Q: What does r²SCAN+U give for MgMn3TiO8 (Cm)?
A: The energy separation to the next valence band of the same spin is 0.00 eV.

Task: estimate the r²SCAN+rVV10 result for Cs2YbCdBi2 (P-4m2).
Answer: enthalpy of formation -0.70 eV atom⁻¹

Q: What does r2SCAN meta-GGA give for Ba2Mg(PO4)2 (P21/c)?
A: The average Bader charge of Ba is 1.68 e, the average Bader charge of Mg is 1.78 e, the average Bader charge of P is 3.86 e and the average Bader charge of O is -1.61 e.

Q: What does r2SCAN meta-GGA give for Ag2Al5 (R-3m)?
A: The bandwidth of hyperbolic dispersion is 0.00 eV and the average interband contribution to Im(ε) in the 800–2500 nm range is 82.

Q: What does HSE06 hybrid DFT give for HfRh4Zn2Si (P4/mmm)?
A: The calculated energy band gap is 0.00 eV.

Task: estimate the r2SCAN meta-GGA result for HoPdSn (Pnma).
Answer: Ho 5d contribution to N(E_F) in states per eV per Ho atom 0.53, Pd 4d contribution to N(E_F) in states per eV per Pd atom 0.20, Sn 5s contribution to N(E_F) in states per eV per Sn atom 0.021 and Sn 5p contribution to N(E_F) in states per eV per Sn atom 0.41

Q: What does r2SCAN meta-GGA give for Zr6RuIn (R-3)?
A: The ρ × λ (worst axis) is 20.8 ×10⁻¹⁶ Ω m².

Task: estimate the r2SCAN meta-GGA result for CoNi5 (Amm2) (remark: metallic, and in good metals electrons carry most of the heat).
Answer: B/G ratio 2.54, longitudinal sound velocity v_L 6.07 km s⁻¹, S-wave velocity V_S 3.08 km s⁻¹, mean sound velocity v_m 3.45 km s⁻¹, Debye temperature 469 K and κ_min 1.4 W m-1 K-1